{"formula": "selenium disulfide", "sg": "P1", "case": "Ga_Se center (site 1 of 2), 1 out of 12", "xc": "DFT (LDA)", "remark": "doubtful: it relaxed to a cell whose proportions differ from the given one's by over 8%", "net magnetic moment of the simulation cell (spin only) [μB]": 0.994, "largest local magnetic moment (spin contribution) [μB]": 0.371}
{"formula": "LiBaOH", "sg": "P4/nmm", "case": "Mg_Li center, 1 out of 8", "xc": "DFT (PBEsol)", "remark": "doubtful", "net magnetic moment of the simulation cell (spin only) [μB]": 0.358, "largest local magnetic moment (spin contribution) [μB]": 0.011}
{"formula": "Y2VO5", "sg": "C2/c", "case": "Sb_V center, 1 out of 4", "xc": "AM05", "net magnetic moment of the simulation cell (spin only) [μB]": 2, "largest local magnetic moment (spin contribution) [μB]": 0.858}
{"formula": "Rb5NaO2Te", "sg": "P4/mmm", "case": "v_Rb× center (12-fold site), 36 atoms per supercell", "xc": "PBEsol+SOC", "remark": "doubtful: the moment doesn't fit the electron count, so bands are partly filled on this k-mesh", "net magnetic moment of the simulation cell (spin only) [μB]": 0.708, "largest local magnetic moment (spin contribution) [μB]": 0.273, "magnitude of the largest atomic orbital magnetic moment [μB]": 0.002}
{"formula": "Mg3Se2Te", "sg": "Cc", "case": "Sb_Te center, 1 out of 8", "xc": "DFT (r2SCAN)", "net magnetic moment of the simulation cell (spin only) [μB]": 1, "largest local magnetic moment (spin contribution) [μB]": 0.351}
{"formula": "BaAgF5", "sg": "P-1", "case": "neutral F vacancy (site 3 of 5), 28-atom cell", "xc": "hybrid DFT (HSE06)", "net magnetic moment of the simulation cell (spin only) [μB]": 1}
{"formula": "NbCr2Se6", "case": "Nb_Cr× center in a sheet, 27 atoms per supercell", "xc": "DFT (r2SCAN)", "remark": "doubtful", "net magnetic moment of the simulation cell (spin only) [μB]": 12.74}
{"formula": "L12 CrPt3", "case": "Ca_Cr center, 1 out of 8", "xc": "OFR2", "remark": "doubtful", "net magnetic moment of the simulation cell (spin only) [μB]": 18.74}
{"formula": "zinc telluride", "sg": "P6422", "case": "Ni_Zn center, 1 out of 12", "xc": "MS-PBEl", "remark": "doubtful: the moment doesn't fit the electron count, so bands are partly filled on this k-mesh", "net magnetic moment of the simulation cell (spin only) [μB]": 1.777, "largest local magnetic moment (spin contribution) [μB]": 1.105}
{"formula": "Y2MnNiO6", "sg": "C2/m", "case": "v_Y× center, 40 atoms per supercell", "xc": "r2SCAN+rVV10", "net magnetic moment of the simulation cell (spin only) [μB]": 17, "largest local magnetic moment (spin contribution) [μB]": 2.792}
{"formula": "Cs2PSe5", "sg": "P-1", "case": "Te_P center, 1 out of 4", "xc": "DFT (r2SCAN)", "net magnetic moment of the simulation cell (spin only) [μB]": 1, "largest local magnetic moment (spin contribution) [μB]": 0.237}
{"formula": "Ga3Al4N7", "sg": "R-3m", "case": "Zn_Al center (site 2 of 2), with 6.25% zinc", "xc": "MS-PBEl", "net magnetic moment of the simulation cell (spin only) [μB]": 1, "largest local magnetic moment (spin contribution) [μB]": 0.136}
{"formula": "RaB2SnO6", "sg": "R-3", "case": "v_Sn× center, 40 atoms per supercell", "xc": "r2SCAN+D3(BJ)-ATM", "net magnetic moment of the simulation cell (spin only) [μB]": 4, "largest local magnetic moment (spin contribution) [μB]": 0.370}
{"formula": "copper pyroarsenate", "sg": "C2/c", "case": "Cl_O center (site 1 of 4), 1 out of 28", "xc": "r2SCAN+D3(BJ)-ATM", "remark": "not the ground state", "net magnetic moment of the simulation cell (spin only) [μB]": 7, "largest local magnetic moment (spin contribution) [μB]": 0.662}
{"formula": "hexagonal tungsten trioxide", "sg": "P6/mmm", "case": "Hf_W center, with 16.7% hafnium", "xc": "SOGGA", "remark": "doubtful: the moment doesn't fit the electron count, so bands are partly filled on this k-mesh", "net magnetic moment of the simulation cell (spin only) [μB]": 0.835, "largest local magnetic moment (spin contribution) [μB]": 0.081}
{"formula": "hafnium trisulfide", "sg": "P21/m", "case": "Ru_S center (site 2 of 3), with 4.17% ruthenium", "xc": "rVV10", "net magnetic moment of the simulation cell (spin only) [μB]": 2, "largest local magnetic moment (spin contribution) [μB]": 1.142}